formula  space group  system  functional  remark  total magnetization of the cell [Bohr magnetons]  highest spin magnetic moment among all atomic sites [Bohr magnetons]
ordered In<sub>0.6</sub>Al<sub>0.4</sub>N  R-3m  V<sub>In</sub><sup>0</sup> center (site 1 of 2), 40-atom supercell  DD-r²SCANH  doubtful  0.500  0.323